crystal; space group; system; method; remark; energy of the highest-frequency phonon mode [meV]
La3NiPd2Sn3; P-62m; -; PBEsol + SOC; -; 24
chalcopyrite AgGaS2; I-42d; electrons; PBEsol on HSE06 bands; -; 48
shandite-type Pd3Tl2S2; -; -; PBEsol + SOC; -; 43
Ti2CdC MAX phase; -; -; r2SCAN; -; 82
YHg3; P63/mmc; -; PBEsol + SOC; -; 19
WPt2; Immm; -; r2SCAN; -; 24
ordered Mg0.5Cd0.5Ag; Fm-3m; -; r2SCAN; -; 27
ScAg2; I4/mmm; -; r2SCAN; -; 30
Heusler ScAu2Al; -; -; r2SCAN; -; 33
sellaite (MgF2); -; holes; PBEsol on HSE06 bands; At their thermal speed the carriers would travel less than 0.5 nm between collisions, so transport in bands, which the calculation assumes, doesn't hold; 77
FeB-type HfSi; Pnma; -; PBEsol + SOC; -; 52
CaRh2P2; I4/mmm; -; r2SCAN; -; 52